First-principles data

amorphous-phase CaMgSi$_{2}$O$_{6}$, reaction Ca-O + H2O → Ca-OH + H-O of one molecule with one Ca-O bond, at one 2.36 Å bond picked as typical, with the attacked Ca bonded to 6 O, and the leaving O to 1 Si, 1 Mg and 1 Ca at angles of 104° and 129° to the bond, with the molecule beside it, before it reacts
functional: r2SCAN+rVV10
remark: a learned potential made the glass; other bonds change too
partial charge of the attacked calcium from Bader analysis: 1.66 e
net Bader charge on the departing O: -1.61 e
atoms-in-molecules (AIM) net charge of the molecule's oxygen: -1.38 e
QTAIM charge of the transferred H atom: 0.64 e

the reaction CH3C(CH2)CH2* → tmm* + H* on Ru(10-11), tmm: trimethylenemethane
functional: harmonic transition-state theory on RPBE//rev-vdW-DF2
log10 of the rate constant of the forward reaction in s⁻¹ at 200 °C: 7.5
log10 of the rate constant of the forward reaction in s⁻¹ at 300 °C: 8.4
log10 of the rate constant of the forward reaction in s⁻¹ at 400 °C: 9.0
base-10 logarithm of the per-site reverse rate constant in s⁻¹ at 300 °C and unit coverages: 6.6

the aqueous reaction SiF(OH)2(CH3) + HF → CH4 + SiF2(OH)2, undissociated molecules at 1 mol/L in pure water, no explicit solvent
functional: r2SCAN-D4/SMD//B3LYP-D4
remark: checked against only a few measurements; the continuum hydrates HF too weakly
Δ$_{r}$G(25 °C): -130.4 kJ/mol

interstitial N at the (112)[1-10] symmetric tilt grain boundary in C11b MoSi2, 1.22 solute atoms per nm²
functional: r2SCAN + Landauer transport
remark: this method missed its lab check on pure metals' clean boundaries; may not be converged; sensitive to the cell, as the crystal has few channels
added area-specific resistance vs. the undoped boundary: 18.7 fΩ m²
AR: 33.6 fΩ m²
1 − T̄ (T̄ = mean electron transmission probability): 81.3 %
G/A (Landauer): 0.02423 ×10¹⁵ S/m²